First-principles data

trisilylamine adsorbed on amorphous SiO2 with 4.1 OH per nm², coverage 0.69 per nm², intact by r2SCAN+rVV10 (remark: this method missed its lab check; one small patch, and a learned potential made the glass; the surface is metastable, as it has a lower form) -> electronic adsorption energy ΔE_ads, exothermic negative -0.69 eV
HexSH adsorbed on Si(100)-(2×1), with one Cl on each dimer atom, molecularly adsorbed at 0.85 per nm² by rev-vdW-DF2//r2SCAN+rVV10 (remark: not checked against measurements) -> electronic adsorption energy ΔE_ads, exothermic negative -0.44 eV
AlMe adsorbed on hydroxylated α-Al2O3(0001), with 15.3 bridging OH per nm², molecularly adsorbed at 0.73 per nm² by rev-vdW-DF2//r2SCAN+rVV10 (remark: not checked against measurements; at best metastable, as a reacted form is lower in r2SCAN+rVV10; a bond of the surface opens) -> electronic adsorption energy ΔE_ads, exothermic negative -0.89 eV
aniline adsorbed on fluorinated monoclinic HfO2(-111), with 18.3 F per nm², molecularly adsorbed at 0.76 per nm² by RPBE-D3//r2SCAN+rVV10 (remark: not checked against measurements; the surface is metastable, as it has a lower form; a bond of the surface opens) -> electronic adsorption energy ΔE_ads, exothermic negative -1.82 eV